Calculated properties

r²SCAN run on Zr2Sb (P-62m) finished: mean Bader atomic volume of zirconium = 18.6 Å3, mean Bader atomic volume of antimony = 31.2 Å3
r²SCAN+rVV10 run on C24H20Cl2CuN4O4 (P-1) finished: mean Bader atomic volume of nitrogen = 10.6 Å3, mean Bader atomic volume of hydrogen = 5.0 Å3, mean Bader atomic volume of copper = 10.1 Å3, mean Bader atomic volume of carbon = 9.9 Å3, mean Bader atomic volume of oxygen = 16.7 Å3, mean Bader atomic volume of chlorine = 31.9 Å3
r²SCAN run on CuAu2F6 (C2/c) finished: mean Bader atomic volume of copper = 9.1 Å3, mean Bader atomic volume of gold = 18.5 Å3, mean Bader atomic volume of fluorine = 13.5 Å3
r²SCAN run on SrAgAu2Ga2 (P-3m1) finished: mean Bader atomic volume of strontium = 19.7 Å3, mean Bader atomic volume of silver = 17.6 Å3, mean Bader atomic volume of gold = 27.1 Å3, mean Bader atomic volume of gallium = 17.6 Å3
r²SCAN run on La3Fe2Ga3 (C2/m) finished: mean Bader atomic volume of lanthanum = 24.4 Å3, mean Bader atomic volume of iron = 17.2 Å3, mean Bader atomic volume of gallium = 25.5 Å3
r²SCAN run on Ti3CoPt (P21/m) finished: mean Bader atomic volume of titanium = 10.9 Å3, mean Bader atomic volume of cobalt = 16.4 Å3, mean Bader atomic volume of platinum = 26.0 Å3
r²SCAN+rVV10 run on calcium tartrate (C4H4CaO6) (C2/c) finished: mean Bader atomic volume of calcium = 11.8 Å3, mean Bader atomic volume of hydrogen = 3.5 Å3, mean Bader atomic volume of carbon = 5.2 Å3, mean Bader atomic volume of oxygen = 15.0 Å3
r²SCAN+rVV10 run on FeNb4Te4 (Pbam) finished: mean Bader atomic volume of iron = 14.0 Å3, mean Bader atomic volume of niobium = 15.5 Å3, mean Bader atomic volume of tellurium = 39.5 Å3
r²SCAN run on NdZnAsO (P4/nmm) finished: mean Bader atomic volume of neodymium = 18.0 Å3, mean Bader atomic volume of zinc = 14.1 Å3, mean Bader atomic volume of arsenic = 28.4 Å3, mean Bader atomic volume of oxygen = 13.2 Å3
r²SCAN+U run on TlNiP3O9 (R3) finished: mean Bader atomic volume of thallium = 30.1 Å3, mean Bader atomic volume of nickel = 8.7 Å3, mean Bader atomic volume of phosphorus = 3.0 Å3, mean Bader atomic volume of oxygen = 16.2 Å3
r²SCAN run on ScTaN2 (R3m) finished: mean Bader atomic volume of scandium = 8.5 Å3, mean Bader atomic volume of tantalum = 11.8 Å3, mean Bader atomic volume of nitrogen = 11.6 Å3
r²SCAN run on LiSrGaN2 (C2/m) finished: mean Bader atomic volume of lithium = 3.0 Å3, mean Bader atomic volume of strontium = 17.0 Å3, mean Bader atomic volume of gallium = 10.2 Å3, mean Bader atomic volume of nitrogen = 17.3 Å3
r²SCAN+rVV10 run on C15H13Br2CoN5S (P-1) finished: mean Bader atomic volume of cobalt = 12.5 Å3, mean Bader atomic volume of carbon = 10.8 Å3, mean Bader atomic volume of nitrogen = 13.1 Å3, mean Bader atomic volume of hydrogen = 6.5 Å3, mean Bader atomic volume of sulfur = 28.6 Å3, mean Bader atomic volume of bromine = 39.6 Å3
r²SCAN+rVV10 run on Rb2Pd3ThS6 (Fmmm) finished: mean Bader atomic volume of rubidium = 27.3 Å3, mean Bader atomic volume of palladium = 19.9 Å3, mean Bader atomic volume of thorium = 20.4 Å3, mean Bader atomic volume of sulfur = 27.7 Å3
r²SCAN run on La2RhSn2 (C2/m) finished: mean Bader atomic volume of lanthanum = 24.7 Å3, mean Bader atomic volume of rhodium = 25.9 Å3, mean Bader atomic volume of tin = 33.2 Å3
r²SCAN run on Sc6AsP5 (C2/m) finished: mean Bader atomic volume of scandium = 10.6 Å3, mean Bader atomic volume of arsenic = 28.6 Å3, mean Bader atomic volume of phosphorus = 27.3 Å3
r²SCAN+rVV10 run on CaHfSe3 (P63/mmc) finished: mean Bader atomic volume of calcium = 17.4 Å3, mean Bader atomic volume of hafnium = 12.6 Å3, mean Bader atomic volume of selenium = 33.8 Å3
r²SCAN run on PbCeCuSe4 (P21/m) finished: mean Bader atomic volume of lead = 25.4 Å3, mean Bader atomic volume of cerium = 19.8 Å3, mean Bader atomic volume of copper = 13.5 Å3, mean Bader atomic volume of selenium = 28.8 Å3
r²SCAN+U run on CuNiGaF6 (P-31c) finished: mean Bader atomic volume of copper = 12.7 Å3, mean Bader atomic volume of nickel = 9.0 Å3, mean Bader atomic volume of gallium = 6.6 Å3, mean Bader atomic volume of fluorine = 13.0 Å3
r²SCAN run on Zr4Co3Al16 (P4/mmm) finished: mean Bader atomic volume of zirconium = 16.0 Å3, mean Bader atomic volume of cobalt = 28.6 Å3, mean Bader atomic volume of aluminum = 13.7 Å3
r²SCAN run on CsVP2S7 (C2) finished: mean Bader atomic volume of cesium = 39.1 Å3, mean Bader atomic volume of vanadium = 10.0 Å3, mean Bader atomic volume of phosphorus = 10.3 Å3, mean Bader atomic volume of sulfur = 30.5 Å3
r²SCAN run on CrB3 (R-3m) finished: mean Bader atomic volume of chromium = 8.1 Å3, mean Bader atomic volume of boron = 8.2 Å3
r²SCAN run on OsSi2 (C2/m) finished: mean Bader atomic volume of osmium = 19.2 Å3, mean Bader atomic volume of silicon = 11.6 Å3
r²SCAN run on Ag7ScF12 (R-3) finished: mean Bader atomic volume of silver = 17.5 Å3, mean Bader atomic volume of scandium = 8.2 Å3, mean Bader atomic volume of fluorine = 13.7 Å3
r²SCAN run on Ag4Au2In (C2/m) finished: mean Bader atomic volume of silver = 18.1 Å3, mean Bader atomic volume of gold = 21.9 Å3, mean Bader atomic volume of indium = 20.2 Å3
r²SCAN run on Ag2Au2Zn3 (C2/m) finished: mean Bader atomic volume of silver = 16.5 Å3, mean Bader atomic volume of gold = 20.6 Å3, mean Bader atomic volume of zinc = 12.5 Å3
r²SCAN run on Ta2Pd8Ga (Immm) finished: mean Bader atomic volume of tantalum = 13.1 Å3, mean Bader atomic volume of palladium = 16.7 Å3, mean Bader atomic volume of gallium = 11.2 Å3
r²SCAN run on Ta6Mo5Zn (Immm) finished: mean Bader atomic volume of tantalum = 15.7 Å3, mean Bader atomic volume of molybdenum = 18.0 Å3, mean Bader atomic volume of zinc = 14.8 Å3
r²SCAN+rVV10 run on KHgScCl6 (P-31c) finished: mean Bader atomic volume of potassium = 21.6 Å3, mean Bader atomic volume of mercury = 19.8 Å3, mean Bader atomic volume of scandium = 9.7 Å3, mean Bader atomic volume of chlorine = 33.3 Å3
r²SCAN+U run on CoTaO4 (C2/m) finished: mean Bader atomic volume of cobalt = 7.2 Å3, mean Bader atomic volume of tantalum = 9.7 Å3, mean Bader atomic volume of oxygen = 13.1 Å3
r²SCAN run on Y5In2O2 (Imma) finished: mean Bader atomic volume of yttrium = 18.0 Å3, mean Bader atomic volume of indium = 46.3 Å3, mean Bader atomic volume of oxygen = 15.2 Å3
r²SCAN run on NaZrVO5 (C2/c) finished: mean Bader atomic volume of sodium = 9.3 Å3, mean Bader atomic volume of zirconium = 10.2 Å3, mean Bader atomic volume of vanadium = 7.5 Å3, mean Bader atomic volume of oxygen = 16.9 Å3